Crystal  Case  Theory  Remark  Highest harmonic wavenumber of the defect's atoms, with the host held [cm-1]  Bader charge of that F [e]
F on O's site in amorphous InGaZnO4 (cooled at 270 K/ps)  charge +1, as a fluoride ion, with F bonded to Zn at 1.95 Å, Zn at 2.15 Å, In at 2.18 Å, In at 2.44 Å  r2SCAN  a learned potential made the glass  435  -0.79